Calculated properties

HSE06 on r²SCAN+rVV10 geometries predicts that Sc-doped wurtzite AlN with Sc on 16.7% of cation sites, filling adjacent (0001) planes one after another (unstrained Al$_{40}$Sc$_8$N$_{48}$ supercell) (remark: this method missed its lab check) has a theoretical band-gap energy (counting any defect levels) of 4.9 eV.
hybrid DFT (HSE06) predicts that monoclinic (P21/c) ZrO2 with Nb on 3.12% of the cation sites and N on 1.56% of the anion sites (stress-free, one quasi-random Zr31NbO63N cell) (remark: not checked against measurements) has a theoretical band-gap energy (counting any defect levels) of 4.7 eV.
DFT (r2SCAN) predicts that monoclinic Hf$_{0.5}$Zr$_{0.5}$O$_2$ of space group P21/c doped with Y (6.25% of cation sites) and Ge (3.12% of cation sites), compensated by vacancies on 1.56% of O sites (cell and ions relaxed to zero stress, single Zr$_{15}$Hf$_{14}$Y$_2$GeO$_{63}$ SQS cell) (remark: not checked against measurements) has a theoretical band-gap energy (counting any defect levels) of 4.2 eV.
DFT (LDA) predicts that NaCl-type Al$_{0.67}$Sc$_{0.33}$N with magnesium substituting for 8.33% of the cations and oxygen for 8.33% of the anions (cell and ions relaxed to zero stress, single Al$_{28}$Sc$_{16}$Mg$_4$N$_{44}$O$_4$ SQS cell) (remark: the same calculation in HSE06 missed its lab check) has a theoretical band-gap energy (counting any defect levels) of 1.3 eV.
HSE06 on r²SCAN+rVV10 geometries predicts that a periodic stack of TiO$_2$ and SiO$_2$ (001) layers sharing one rutile lattice (sublayers of 2 and 2 cation planes, respectively, stress-free P-421m structure) (remark: not checked against measurements) has a theoretical band-gap energy of 3.4 eV.
r²SCAN+rVV10 gives polar Pca2₁ ZrO$_2$ with cation-site fractions of 6.25% Y and 6.25% Nb (epitaxial constraint: polar phase (001), biaxial strain -2%, orientation of lowest energy for this phase, 1 SQS, Zr$_{28}$Y$_2$Nb$_2$O$_{64}$) (remark: not checked against measurements) a theoretical band-gap energy (counting any defect levels) of 3.6 eV.
PBEsol with spin-orbit coupling gives an SnS-type monolayer of SnS (at +4% strain along the zigzag axis with the other axis held, relaxed from a polar start) (remark: not checked against measurements; the polar form is unstable; another form is lower than the polar one) a theoretical band-gap energy of 1.1 eV.
optB88-vdW//rev-vdW-DF2 predicts that VCl5 [P-1] (remark: has imaginary modes; on a k-mesh that can miss the band edges) has a theoretical band-gap energy of 1.0 eV.
r²SCAN+rVV10 gives the 180° domain wall on (10-10) in wurtzite GaN (the zigzag inversion boundary IDB*, at +1% biaxial strain across the polar axis) (remark: not checked against measurements; small changes of the gap are unreliable) a theoretical band-gap energy (of a single domain, on the supercell's k-mesh) of 2.3 eV, a theoretical band-gap energy (with the walls, on the supercell's k-mesh) of 2.2 eV, a VBM shift relative to a single domain of 0.05 eV and a CBM shift with respect to the single domain of 0.02 eV.
HSE06 on r²SCAN+rVV10 geometries gives (Mg, Ti)-codoped w-GaN with Mg on 4.17% and Ti on 4.17% of cation sites (cell and ions relaxed to zero stress, single Ga$_{44}$Mg$_2$Ti$_2$N$_{48}$ SQS cell) (remark: this method missed its lab check) a theoretical band-gap energy (counting any defect levels) of 3.4 eV.
HSE06 on r²SCAN+rVV10 geometries predicts that wurtzite AlN:Zn (18.8% of cation sites) with compensating N vacancies (6.25% of N sites) (zero stress, single Al$_{39}$Zn$_9$N$_{45}$ SQS, lowest-energy unconstrained switching path found, 48 f.u. reversed) has a theoretical band-gap energy (at the transition state) of 2.3 eV.
DD-PBE0 on r²SCAN+rVV10 geometries predicts that rutile TiO2 with 2 Al for Ti and 1 O vacancy in 16 formula units (lowest arrangement found, (101) film strained 50% of the way to the lattice of SnO2, space group P1) (remark: not checked against measurements; the rutile cell can't hold a distortion that may lower it; for one orientation of the dopants) has a theoretical band-gap energy of 3.5 eV.
HSE06 on r²SCAN+rVV10 geometries predicts that P42/nmc-phase HfO$_2$ whose cation sites are 3.12% Ca and whose O sites are 1.56% vacant, the vacancies compensating the dopant (epitaxial constraint: polar phase (111), biaxial strain 0%, orientation of lowest energy for this phase, 1 SQS, Hf$_{31}$CaO$_{63}$) (remark: not checked against measurements; the tetragonal cell is distorted, and is tetragonal only on average) has a theoretical band-gap energy (counting any defect levels) of 5.8 eV.
HSE06 on r²SCAN+rVV10 geometries gives Ge-doped orthorhombic Pbcn HfO$_2$ with 25% of cation sites doped (cell and ions relaxed to zero stress, single Hf$_{24}$Ge$_8$O$_{64}$ SQS cell) (remark: not checked against measurements) a theoretical band-gap energy (counting any defect levels) of 5.4 eV.
HSE06 on r²SCAN+rVV10 geometries gives lanthanum- and titanium-doped Pca2_1 Hf$_{0.5}$Zr$_{0.5}$O$_2$ with the two dopants on 12.5% and 6.25% of the cation sites respectively and 3.12% of the O sites vacant for charge compensation (zero stress, single Hf$_{13}$Zr$_{13}$La$_4$Ti$_2$O$_{62}$ SQS, lowest-energy unconstrained switching path found, 32 f.u. reversed) a theoretical band-gap energy (at the transition state) of 4.5 eV.
hybrid DFT (HSE06) predicts that tetragonal P42/nmc Hf$_{0.5}$Zr$_{0.5}$O$_2$ co-doped with Sc on 6.25% of cation sites and F on 3.12% of anion sites (cell and ions relaxed to zero stress, single Hf$_{15}$Zr$_{15}$Sc$_2$O$_{62}$F$_2$ SQS cell) (remark: not checked against measurements) has a theoretical band-gap energy (counting any defect levels) of 6.0 eV.
DFT (PBEsol) predicts that polar orthorhombic (Pca21) ZrO2 with Gd on 12.5% of the cation sites and compensating vacancies on 3.12% of the O sites ((001) film at 0% biaxial strain, one quasi-random Zr28Gd4O62 cell) (remark: not checked against measurements; a more distorted form of the stress-free polar phase is lower; 4f levels left out) has a theoretical band-gap energy (counting any defect levels) of 3.5 eV.
HSE06 on r²SCAN+rVV10 geometries predicts that antipolar orthorhombic (Pbca) ZrO2 with Si on 3.12% of the cation sites (stress-free, one quasi-random Zr31SiO64 cell) (remark: not checked against measurements) has a theoretical band-gap energy (counting any defect levels) of 5.2 eV.
HSE06 on r²SCAN+rVV10 geometries predicts that antipolar o-ZrO$_2$ (Pbca) with 6.25% Y cation substitution compensated by 1.56% vacancies on the O sublattice (epitaxial constraint: polar phase (111), biaxial strain +3%, orientation of lowest energy for this phase, 1 SQS, Zr$_{30}$Y$_2$O$_{63}$) (remark: not checked against measurements) has a theoretical band-gap energy (counting any defect levels) of 5.2 eV.
DD-PBE0 on r²SCAN+rVV10 geometries gives perovskite SrTiO$_3$:La,Ga (1 La_Sr + 1 Ga_Ti per 8 f.u.) (single SQS, zero stress, space group P1) (remark: not checked against measurements; its symmetry isn't settled) a theoretical band-gap energy of 3.5 eV.
hybrid DFT (HSE06) predicts that monoclinic HfO$_2$ of space group P21/c doped with Y (6.25% of cation sites) and Gd (6.25% of cation sites), compensated by vacancies on 3.12% of O sites (cell and ions relaxed to zero stress, single Hf$_{28}$Y$_2$Gd$_2$O$_{62}$ SQS cell) (remark: not checked against measurements; 4f levels left out) has a theoretical band-gap energy (counting any defect levels) of 5.3 eV.
hybrid DFT (HSE06) gives monoclinic ZrO$_2$ of space group P21/c doped with Y (6.25% of cation sites) and Ce (3.12% of cation sites), compensated by vacancies on 1.56% of O sites (cell and ions relaxed to zero stress, single Zr$_{29}$Y$_2$CeO$_{63}$ SQS cell) (remark: not checked against measurements) a theoretical band-gap energy (counting any defect levels) of 3.8 eV.
HSE06 on r²SCAN+rVV10 geometries predicts that polar orthorhombic (Pca21) ZrO2 with Ti on 3.12% of the cation sites (stress-free, one quasi-random Zr31TiO64 cell, uniform polarization reversal with oxygen crossing the cation planes, through Pbcm) has a theoretical band-gap energy (at the transition state) of 4.8 eV.
hybrid DFT (HSE06) gives polar o-ZrO$_2$ with 12.5% of the cations replaced by Y and 3.12% of the O sites left vacant as compensation (cell and ions relaxed to zero stress, single Zr$_{28}$Y$_4$O$_{62}$ SQS cell) (remark: not checked against measurements; a more distorted form of the stress-free polar phase is lower) a theoretical band-gap energy (counting any defect levels) of 5.1 eV.
HSE06 on r²SCAN+rVV10 geometries predicts that wurtzite-type Al$_{0.75}$Sc$_{0.25}$N with lanthanum substituted on 8.33% of the cation sites ((0001) film, ε$_{xx}$ = ε$_{yy}$ = 0%, single SQS cell (Al$_{32}$Sc$_{12}$La$_4$N$_{48}$), lowest unconstrained switching pathway found, 48 f.u. switched) has a theoretical band-gap energy (at the transition state) of 3.8 eV.
HSE06 on r²SCAN+rVV10 geometries gives an antiparallel bilayer of SnS2 in AbC AcB stacking (at +2% biaxial strain, sites lettered from the bottom, anions in capitals) (remark: not checked against measurements) a theoretical band-gap energy of 2.4 eV.
DD-PBE0 on r²SCAN+rVV10 geometries predicts that perovskite BaTiO3 ((001) film at +1% biaxial strain, space group Amm2) (remark: not checked against measurements) has a theoretical band-gap energy of 3.8 eV.
DFT (LDA) predicts that yttrium-doped AlN, rocksalt phase, doping level 25% of cation sites (cell and ions relaxed to zero stress, single Al$_{36}$Y$_{12}$N$_{48}$ SQS cell) (remark: the same calculation in HSE06 missed its lab check) has a theoretical band-gap energy (counting any defect levels) of 1.9 eV.
HSE06 on r²SCAN+rVV10 geometries gives antipolar o-Hf$_{0.5}$Zr$_{0.5}$O$_2$ (Pbca) with 3.12% Ca cation substitution compensated by 1.56% vacancies on the O sublattice (epitaxial constraint: polar phase (001), biaxial strain -2%, orientation of lowest energy for this phase, 1 SQS, Zr$_{16}$Hf$_{15}$CaO$_{63}$) (remark: not checked against measurements) a theoretical band-gap energy (counting any defect levels) of 5.5 eV.
HSE06 on r²SCAN+rVV10 geometries gives wurtzite-type Al$_{0.67}$Sc$_{0.33}$N with gallium substituted on 16.7% of the cation sites (stress-free, single Al$_{24}$Sc$_{16}$Ga$_8$N$_{48}$ special quasirandom structure, collective polarization reversal through the hexagonal-BN-like intermediate) a theoretical band-gap energy (at the transition state) of 2.9 eV.
hybrid DFT (HSE06) gives ZrO$_2$:Ga,Nb (6.25 and 6.25 cat%, respectively) in the monoclinic P21/c phase (cell and ions relaxed to zero stress, single Zr$_{28}$Ga$_2$Nb$_2$O$_{64}$ SQS cell) (remark: not checked against measurements) a theoretical band-gap energy (counting any defect levels) of 4.8 eV.
HSE06 on r²SCAN+rVV10 geometries predicts that polar Pca2₁ Hf$_{0.5}$Zr$_{0.5}$O$_2$ with cation-site fractions of 6.25% Y and 6.25% Ta (zero external stress, one special quasi-random Hf$_{14}$Zr$_{14}$Y$_2$Ta$_2$O$_{64}$ cell, domain-wall-free switching with interchange of the spacer and polar layers) (remark: another path to the same state is lower) has a theoretical band-gap energy (at the transition state) of 5.8 eV.